Simulation summary

| Crystal | Space group | System | Theory | Remark | Result |
|---|---|---|---|---|---|
| NbC | P-6m2, hexagonal | - | OFR2 | - | density of states within about 0.4 eV of the Fermi level 0.764 states/eV per atom |
| Hf8Ni6CuAu | Cm, monoclinic | - | LDA | - | density of states within about 0.4 eV of the Fermi level 0.785 states/eV per atom |
| La8SiBi5 | I-4 | neutral O interstitial, 28-atom cell | r2SCAN | - | density of states within about 0.4 eV of the Fermi level 0.775 states/eV per atom |
| Ti2CoIn | P-1 | - | r2SCAN+rVV10 | - | density of states within about 0.4 eV of the Fermi level 0.799 states/eV per atom |
| Nb2W4Mo3 | P-3m1 | neutral W-on-Mo antisite (next to 8 W), 36-atom cell | PBEsol | - | density of states within about 0.4 eV of the Fermi level 0.477 states/eV per atom |
| CaPd3Au2 | P6/mmm | La substituting for Ca, 1 in 6 | LDA | - | density of states within about 0.4 eV of the Fermi level 0.559 states/eV per atom |
| Heusler TiCu2In | Fm-3m | - | PBEsol | - | density of states within about 0.4 eV of the Fermi level 0.511 states/eV per atom |
| Ca6NiAs2 | P-62m, hexagonal | - | LDA | - | density of states within about 0.4 eV of the Fermi level 0.555 states/eV per atom |
| Ge3Si6C | Imm2 | neutral C-on-Ge antisite (site 2 of 3), 50-atom cell | r2SCAN+D3(BJ)-ATM | doubtful: the average over energy may be far from the value at the Fermi level itself, and can even change the other way | density of states within about 0.4 eV of the Fermi level 0.046 states/eV per atom |
| MnAuSe4 | P2/m | Cd substituting for Mn, 25% Cd | MS0 | - | density of states within about 0.4 eV of the Fermi level 0.268 states/eV per atom; spin polarisation near the Fermi level -34.74 %; net spin moment of the cell 6.984 μB; largest spin moment on one atom 2.791 μB |
| Ba3FeSn2O9 | P-3m1, trigonal | neutral O self-interstitial (O_i), 30-atom simulation cell | PBEsol | - | density of states within about 0.4 eV of the Fermi level 0.117 states/eV per atom; spin polarisation near the Fermi level -16.26 %; net spin moment of the cell 8 μB; largest spin moment on one atom 3.005 μB |
| Ta2AlC MAX phase | - | Cd substituting for Al (CdAl), 1-in-8 replacement | r2SCAN | - | density of states within about 0.4 eV of the Fermi level 0.304 states/eV per atom |
| Hf2Ti2GeSi7 | C2, monoclinic | Al substituting for Ge (AlGe), 1-in-4 replacement | PBEsol | - | density of states within about 0.4 eV of the Fermi level 0.353 states/eV per atom |
| MnFe6Ni7 | P4/mmm, tetragonal | - | PBEsol | - | density of states within about 0.4 eV of the Fermi level 0.954 states/eV per atom; spin polarisation near the Fermi level -3.85 %; shear modulus (Hill average) 109.0 GPa; Young's modulus (Hill average) 279.1 GPa; elastic constant C11 406.4 GPa; elastic constant C12 50.39 GPa |
| Mg5Ag5Zn2 | C2/m, monoclinic | neutral missing Mg atom (VMg) (site 2 of 3), 36-atom simulation cell | HSE06 | - | density of states within about 0.4 eV of the Fermi level 0.271 states/eV per atom |
| Hf4CuZn3 | P4/mmm, tetragonal | - | PBEsol | - | density of states within about 0.4 eV of the Fermi level 0.727 states/eV per atom |
| Ni2Au2In | C2/c, monoclinic | Sn substituting for In (SnIn), 1-in-6 replacement | r2SCAN | - | density of states within about 0.4 eV of the Fermi level 0.614 states/eV per atom |
| ZrIrFe | Imma, orthorhombic | - | PBEsol | - | density of states within about 0.4 eV of the Fermi level 1.024 states/eV per atom; spin polarisation near the Fermi level -12.74 %; largest spin moment on one atom 1.897 μB |
| TaTi3C4 | Pm-3m, cubic | - | WC | - | density of states within about 0.4 eV of the Fermi level 0.264 states/eV per atom |
| MgSc2TaN4 | P2/m, monoclinic | - | r2SCAN+SOC | - | density of states within about 0.4 eV of the Fermi level 0.152 states/eV per atom |
| V6PtAl | Pm-3, cubic | neutral interstitial C (C_i), 32-atom simulation cell | PBEsol | - | density of states within about 0.4 eV of the Fermi level 1.089 states/eV per atom |
| Cu3SbS4 | Pmn21, orthorhombic | Co substituting for Cu (CoCu) (site 1 of 2), 1-in-12 replacement | BEEF-vdW | - | density of states within about 0.4 eV of the Fermi level 0.466 states/eV per atom |
| alpha-Cr | - | - | SOGGA | - | density of states within about 0.4 eV of the Fermi level 0.778 states/eV per atom |
| InBi3Te4 | I4/mmm, tetragonal | - | LDA | doubtful | density of states within about 0.4 eV of the Fermi level 0.510 states/eV per atom |
| NbNiB | P-62m, hexagonal | - | PBEsol | doubtful: the average over energy may be far from the value at the Fermi level itself, and can even change the other way | density of states within about 0.4 eV of the Fermi level 0.583 states/eV per atom |
| Pd2AuZn6 | P-62m, hexagonal | neutral Pd-on-Zn antisite defect (PdZn) (12-fold site), 27-atom simulation cell | r2SCAN | - | density of states within about 0.4 eV of the Fermi level 0.310 states/eV per atom |
| Y2CdGe2 | P4/mbm, tetragonal | Au substituting for Cd (AuCd), 1-in-6 replacement | optB88-vdW | - | density of states within about 0.4 eV of the Fermi level 0.346 states/eV per atom |
| Nb3CrAl2C2 | P3m1, trigonal | Zn substituting for Al (ZnAl) (15-fold site), 1-in-8 replacement | HISS | - | density of states within about 0.4 eV of the Fermi level 0.275 states/eV per atom |
| MgHfCu4 | F-43m, cubic | Pt substituting for Cu (PtCu), 1-in-16 replacement | HSE06 | - | density of states within about 0.4 eV of the Fermi level 0.352 states/eV per atom |
| Si7C5Ge2 | I-4m2, tetragonal | Bi substituting for Si (BiSi) (site 4 of 4), dopant: Bi, 7.14% | PBEsol | - | density of states within about 0.4 eV of the Fermi level 0.228 states/eV per atom |
| ZrNb2N3 | R32 | neutral Nb vacancy (site 2 of 2), 48-atom cell | r2SCAN+SOC | - | density of states within about 0.4 eV of the Fermi level 0.309 states/eV per atom |
| NiAs-type ScTe | P63/mmc | W substituting for Sc, 5.56% W | SOGGA11 | - | density of states within about 0.4 eV of the Fermi level 0.806 states/eV per atom |